Computed values

TaIr4Al5 [P4/mmm]
functional: GGA-PBEsol
formation enthalpy: -0.79 eV per atom

L12 TiCo3
functional: r2SCAN meta-GGA
remark: doubtful
formation enthalpy: -0.19 eV per atom

La2AlTe [Cmcm]
functional: r2SCAN meta-GGA
formation enthalpy: -1.13 eV per atom

V2TiMoSi4 [Pmm2]
functional: TPSS
formation enthalpy: -0.39 eV per atom

MgLaCu2Zn2 [P-3m1]
functional: GGA-PBEsol
formation enthalpy: -0.20 eV per atom

TiRuCu2 [P4/mmm]
functional: DFT-LDA
formation enthalpy: -0.27 eV per atom

In3BO3 [P63/m]
functional: r2SCAN+D3(BJ)-ATM
remark: doubtful: it includes the strain energy of another functional's geometry
formation enthalpy: -1.49 eV per atom

Ba2AgCuSb2 [P-6m2]
functional: mBEEF
formation enthalpy: -0.87 eV per atom